Formula, System, Method, Remark, Result
β-Si₃N₄(0001) terminated with 6.0 NH₂ and 6.0 NH groups per nm², "reaction Ga-N-H* + AlCl3 → Ga-N-AlCl2* + HCl (next cycle's ligand exchange; following N-H* + GaMe3 → N-GaMe2* + CH4 and then N-GaMe2* + NH3 → N-GaMe(NH2)* + CH4 and then N-GaMe(NH2)* + NH3 → N-Ga(NH2)2* + CH4; the grafted Ga is bonded to one N and one NH2 of the surface), 1.50 nm² cell", transition-state theory on HSE06-D3(BJ)//r²SCAN+rVV10, r2SCAN+rVV10 missed its lab check on barriers; a higher saddle may lie on the way; other bonds change too; the products lie above the transition state, log10 of the first-order rate constant in s⁻¹ for barrier crossing from the adsorbed state at 100 °C 5.3; log10 of the first-order rate constant in s⁻¹ for barrier crossing from the adsorbed state at 200 °C 7.0; log10 of the first-order rate constant in s⁻¹ for barrier crossing from the adsorbed state at 300 °C 8.1; log10 of the first-order rate constant in s⁻¹ for barrier crossing from the adsorbed state at 400 °C 8.9
(CH₃)₂NNH₂(ads) → CH₃N(CH₂)NH₂(ads) + H(ads) on acetylacetonate-covered Ru(0001) (2.5 ligands/nm²), "1.59 nm² cell, acac: acetylacetonate", rev-vdW-DF2, this method missed its lab check on clean surfaces' barriers, "forward barrier Ea,fwd, referenced to the adsorbed reactant 0.41 eV"